First-principles data

At the r²SCAN level, iron aluminum germanide (Fe$_2$AlGe) (Fm-3m) shows a bulk modulus of 121 GPa.

At the r2SCAN+rVV10 level, Cu2ZrSe3 (C2/m) shows a bulk modulus of 57 GPa.

At the r²SCAN level, barium zinc oxide (BaZnO$_2$) (P3$_1$21) shows a bulk modulus of 93 GPa.

According to r²SCAN, V$_2$WMo intermetallic (F-43m) has a bulk modulus of 245 GPa.